Relaxed structures from a DFT study of cleavage through a sheet of Al on Ru sites in the (0001) plane of Ru (P63/mmc); 7.9 Al per nm² or 1 per 2 primitive cells of the plane, neutral cell, cut between atomic planes 2.13 Å apart

They can include metastable forms, forms that only their symmetry keeps from distorting, and reference structures, such as a clean host or a free molecule. Many lattices were held, and may come from another functional. Learned potentials proposed many of the starting structures, and made any amorphous part.

A slab (16 Ru atoms), relaxed in r2SCAN with the first 4 atoms held:
16
Lattice="2.7042 0 0 0 4.6838 0 0 0 27.4" pbc="T T F"
Ru 1.353 0.78 12.641
Ru 0 3.122 12.641
Ru 0 1.561 14.771
Ru 1.353 3.903 14.771
Ru 0 1.564 6.34
Ru 1.353 3.906 6.34
Ru 1.353 0.783 8.383
Ru 0 3.125 8.383
Ru 0 1.562 10.52
Ru 1.353 3.904 10.52
Ru 1.353 0.779 16.891
Ru 0 3.121 16.891
Ru 0 1.559 19.028
Ru 1.353 3.901 19.028
Ru 1.353 0.778 21.072
Ru 0 3.119 21.072

A slab (1 Al and 15 Ru atoms), relaxed in r2SCAN with the first 4 atoms held:
16
Lattice="2.7042 0 0 0 4.6838 0 0 0 27.4" pbc="T T F"
Ru 1.353 0.781 12.641
Ru 0.001 3.123 12.641
Ru 0.001 1.561 14.771
Ru 1.353 3.903 14.771
Ru 0.001 1.571 6.335
Ru 1.353 3.906 6.338
Ru 1.353 0.784 8.383
Ru 0.001 3.127 8.37
Ru 0.001 1.573 10.508
Ru 1.353 3.905 10.513
Ru 1.353 0.771 16.894
Ru 0.001 3.125 16.868
Ru 0.001 1.607 18.963
Ru 1.353 3.903 19.018
Ru 0.001 3.096 21.14
Al 1.353 0.783 21.164

A periodic cell of the crystal with a sheet of the guest (1 Al and 15 Ru atoms), relaxed in r2SCAN:
16
Lattice="2.7042 0 0 0 4.6838 0 0 0 17.0611" pbc="T T T"
Ru 0 1.564 1.131
Ru 1.352 3.894 1.101
Ru 1.352 0.767 3.209
Ru 0 3.113 3.228
Ru 0 1.55 5.347
Ru 1.352 3.896 5.328
Ru 1.352 0.766 7.464
Ru 0 3.116 7.464
Ru 0 1.55 9.581
Ru 1.352 3.896 9.601
Ru 1.352 0.767 11.72
Ru 0 3.113 11.701
Ru 0 1.564 13.798
Ru 1.352 3.894 13.827
Al 1.352 0.859 15.995
Ru 0 3.163 15.995
